AsS2 (P21), Ge on the S site (site 1 of 8), 1 in 16 / DFT (LDA) (remark: doubtful: it includes the strain energy of another functional's geometry) / substitution energy E_sub: 1.67 eV
Ta2WS5Se (Cm) / rVV10 / electronic DOS in a window of about ±0.4 eV centered on the Fermi energy: 0.577 states/eV per atom
W2Al5 (P4/mbm), (100) surface, 13.7 Å film / DFT-r2SCAN / vacuum work function: 4.59 eV
MnNiCo6B4 (Amm2) / DFT-r2SCAN / average distance from Ni to its 15 nearest neighbors: 2.454 Å